Q: What does SG4 give for Hf₄N₃ in C2/m (-2% biaxial strain parallel to (001))?
A: The density of states N(E) averaged over approximately EF ± 0.2 eV is 0.319 states/eV per atom, the strain energy Es is 15.02 meV/atom and the mean biaxial stress (tension positive) is -9.575 GPa.

Q: What does r2SCAN give for Mg₂Cu₃Ge in P6₃/mmc?
A: The calculated density is 5.966 g cm⁻³, the mean nearest-neighbour distance is 2.594 Å, the lattice constant a is 5.008 Å, the unit cell dimension c is 7.994 Å and the average distance from the Mg site to its 16 nearest neighbors is 2.943 Å.
Experimentally, it has a = 5.058, c = 8.051 Å (Cu3Mg2Si type, hexagonal, single crystal).

Q: What does BLYP give for MnReIr₈ in P4/m (uud state) (remark: doubtful)?
A: The energy relative to the solution from a ferromagnetic initial guess is 5.822 meV per Mn atom.

Q: What does r2SCAN give for AgNiI₄ in C2 ([010]–[100] shear strain: +1.5%)?
A: The maximum local spin moment is 1.385 μB.

Task: estimate the MACE-MPA-0 (machine-learned potential) result for MgMn2SnO6 in R3.
Answer: K0 152 GPa

Q: What does MVS give for Mn2GeBr6 in C2/m?
A: The hole effective mass (harmonic mean over directions) is 1.151 m_0 and the maximum local spin moment is 4.534 μB.

Q: What does vdW-DF3-opt2 give for Ba₂IrRhTa₂F₂ in P4̄m2?
A: The density of states N(E) averaged over approximately EF ± 0.2 eV is 0.809 states/eV per atom.

Q: What does TM give for Ca4Zn2N2BiSb in P4/mmm?
A: The theoretical bandgap energy is 0.0 eV.

Q: What does HSE06 give for CaCdOS in P6₃mc (+1% [0001] uniaxial strain)?
A: The theoretical direct gap Eg,dir is 2.775 eV.

Q: What does r2SCAN give for KLiMnO₂ in C2/m ((010)-layered antiferromagnetic order)?
A: The average volume per atom is 13 Å3/atom.

Task: estimate the r2SCAN+D3(BJ) result for WMo₂TiSe₈ in P3m1.
Answer: density of states N(E) averaged over approximately EF ± 0.4 eV 0.151 states/eV per atom, VRH shear modulus G 31.64 GPa, Hill-averaged Young's modulus 78.30 GPa, elastic stiffness c11 173.5 GPa, elastic stiffness c12 48.09 GPa and elastic stiffness c13 10.95 GPa

Q: What does HSE06 give for BeMg₃TeS₃ in Amm2?
A: The calculated density is 2.799 g cm⁻³, the mean nearest-neighbour distance is 2.321 Å, the lattice constant a is 4.017 Å, the b-axis length is 7.942 Å, the unit cell dimension c is 11.37 Å and the average distance from the Mg site to its 4 nearest neighbors is 2.505 Å.